Calculated properties

Y2Cu2In (P4/mbm) (+0.8% uniaxial strain along [110]) was studied in SG4, where its density of states N(E) averaged over approximately E_F ± 0.2 eV equals 0.781 states/eV per atom, its E_strain equals 0.332 meV per atom and its longitudinal stress in uniaxial tension (+) or compression (−) equals 0.664 GPa.

Zr2OsSi2 (C2/m) was studied in LDA, where its density of states N(E) averaged over approximately E_F ± 0.2 eV equals 0.454 states/eV per atom.

Within PBEsol, Ir3Ge4 (R-3m) is found to have a density of states N(E) averaged over approximately E_F ± 0.2 eV of 0.366 states/eV per atom.

Within LDA, Hf2S (P63/mmc) is found to have a density of states N(E) averaged over approximately E_F ± 0.2 eV of 0.452 states/eV per atom.